crystal	space group	case	functional	surface energy [J/m^2]
GaNiY	Pnma	(001) surface plane, terminated by Y over NiGa	r²SCAN	1.67
Mg2VO3	P-3m1	(10-12) surface, ending in Mg2VO3 over Mg2VO3	r²SCAN+U	1.19
Ga₃Pt₅	Cmmm	(110) surface plane, terminated by a half layer of Pt over Ga	r²SCAN	1.46
Pd5As	C2/m	(001) surface, ending in half a plane of Pd over Pd	r²SCAN	1.47
NiHoSi₂	Cmcm	(100) surface plane, terminated by NiHoSi2 over NiHoSi2	r²SCAN	1.70
Sc3Rh4Zn	R-3m	(10-11) surface, ending in half a plane of Zn over Rh	r²SCAN	2.01
orthorhombic TlI	-	(010) surface plane, terminated by Tl over I	r²SCAN+rVV10	0.20
SrHfAs₂O₈	C2/m	(101) surface plane, terminated by 2 O over 2 O and As	r²SCAN	0.63